When the Mo vacancy at the coherent twin boundary on (112) in Mo (Im-3m) is calculated with r2SCAN (remark: not checked against measurements; the reference site may not be converged), the segregation energy (on the site nearest the fault plane, negative if bound) is 0.144 eV and the segregation energy (on the lowest site near the fault, negative if bound) is -0.416 eV.
When substitutional O at the Al site 2.2 Å below the Al/Ir-terminated IrAl(110) surface (optimized geometry has O off its nominal site) is calculated with r²SCAN+rVV10 on rescaled rev-vdW-DF2 geometries (remark: the same calculation in rev-vdW-DF2 missed its lab check on pure metals; metastable, as the impurity lies over 1 eV lower away from the site; reference state: a whole plane shifted sideways, so it may depend on the slab's size), the segregation energy (from the like site 4.4 Å deep, negative if this site is favored) is 0.39 eV.
We ran HSE06 on r²SCAN geometries (VASP) on substitutional Sb on the Si site at the (4,1) stacking fault on the (0001) plane in SiC (P63mc) (4H polytype, Zhdanov notation read towards the Si face, charge state +1) (remark: not checked against measurements; uncertain by about 0.005 eV from the potential step across the fault) and found that its segregation energy (on the site nearest the fault plane, negative if bound, from the bulk's hexagonal site, from the side of the polar fault on which the guest's energy is lower) is 0.123 eV and its segregation energy (on the lowest site near the fault, negative if bound, from the bulk's hexagonal site, from the side of the polar fault on which the guest's energy is lower) is 0.020 eV.
When Ge solute atom at an In lattice site near the I1 SF on (0001) of InN (P63mc) (defect charge of +1) is calculated with PBEsol on r²SCAN geometries (remark: not checked against measurements), the segregation energy (on the site nearest the fault plane, negative if bound, from the side of the polar fault on which the guest's energy is lower) is 0.030 eV and the segregation energy (on the lowest site near the fault, negative if bound, from the side of the polar fault on which the guest's energy is lower) is 0.004 eV.
We ran HSE06 on r²SCAN geometries on interstitial He atom at a coherent twin interface on the (111) plane of InAs (F-43m) (rotational twin, charge state 0) (remark: not checked against measurements) and found that its segregation energy (on the lowest site in the fault, negative if bound) is -0.166 eV.
We ran PBEsol on r²SCAN geometries on N-site C at the (111) ISF in BN (F-43m) (defect charge of -1) (remark: not checked against measurements) and found that its segregation energy (on the site nearest the fault plane, negative if bound, from the side of the polar fault on which the guest's energy is lower) is 0.019 eV and its segregation energy (on the lowest site near the fault, negative if bound, from the side of the polar fault on which the guest's energy is lower) is -0.025 eV.
When As on Ru's site at the top of the slip by 1/3[-12-10] on (10-10) in Ru (P63/mmc) is calculated with RPBE on r²SCAN geometries (remark: not checked against measurements), the segregation energy (on the site nearest the fault plane, negative if bound) is -0.634 eV and the segregation energy (on the lowest site near the fault, negative if bound) is -0.793 eV.
We ran r2SCAN on Br_O at the inversion domain boundary with the IDB* structure on the (10-10) plane in ZnO (P63mc) (defect charge of +1) (remark: not checked against measurements) and found that its segregation energy (on the site nearest the fault plane, negative if bound) is -0.069 eV.
We ran r2SCAN on Mg_Ga at the inversion domain boundary with the IDB* structure on the (10-10) plane in GaN (P63mc) (defect charge of -1) (remark: not checked against measurements) and found that its segregation energy (on the site nearest the fault plane, negative if bound) is -0.095 eV.
When one W atom filling a single Si vacancy 3.0 Å beneath the Co/Si-terminated (100) facet of CoSi is calculated with r²SCAN+rVV10 on rescaled rev-vdW-DF2 geometries (remark: the same calculation in rev-vdW-DF2 missed its lab check on pure metals; the slab may have a lower magnetic state), the segregation energy (from the like site 4.4 Å deep, negative if this site is favored) is -0.07 eV.
We ran RPBE on rescaled r²SCAN geometries (VASP) on Pd substituting for Al at the (111) antiphase boundary in Al3Sc (Pm-3m) (fault vector 1/2[1-10]) (remark: not checked against measurements) and found that its segregation energy (on the site nearest the fault plane, negative if bound) is 0.243 eV and its segregation energy (on the lowest site near the fault, negative if bound) is 0.115 eV.
When V substituting for Cu at the unstable stacking fault for 1/2[1-10] slip on (110) in Cu (Fm-3m) is calculated with r2SCAN (remark: not checked against measurements), the segregation energy (on the site nearest the fault plane, negative if bound) is 0.053 eV and the segregation energy (on the lowest site near the fault, negative if bound) is -0.046 eV.
We ran PBEsol on rescaled r²SCAN geometries (VASP) on C on P's site at the coherent twin boundary on (111) in GaP (F-43m) (a rotation twin, charge -1) (remark: not checked against measurements; uncertain by about 0.005 eV from the potential step across the fault) and found that its segregation energy (on the site nearest the fault plane, negative if bound, from the side of the polar fault on which the guest's energy is lower) is 0.034 eV and its segregation energy (on the lowest site near the fault, negative if bound, from the side of the polar fault on which the guest's energy is lower) is 0.002 eV.
When Ca on Al's site at the coherent twin boundary on (111) in Al (Fm-3m) is calculated with r²SCAN (VASP) (remark: not checked against measurements; the reference site may not be converged), the segregation energy (on the site nearest the fault plane, negative if bound) is -0.051 eV and the segregation energy (on the lowest site near the fault, negative if bound) is -0.144 eV.
We ran PBEsol on r²SCAN geometries on Li substituting for Pt at the unstable stacking fault for 1/6[11-2] slip on (111) in Pt (Fm-3m) (remark: not checked against measurements) and found that its segregation energy (on the site nearest the fault plane, negative if bound) is 0.046 eV and its segregation energy (on the lowest site near the fault, negative if bound) is -0.046 eV.
We ran r²SCAN (VASP) on Zr replacing In at the coherent twin interface with (111) twin plane in InP (F-43m) (rotational twin, charge state +1) (remark: not checked against measurements; uncertain by about 0.005 eV from the potential step across the fault) and found that its segregation energy (on the site nearest the fault plane, negative if bound, from the side of the polar fault on which the guest's energy is lower) is -0.043 eV.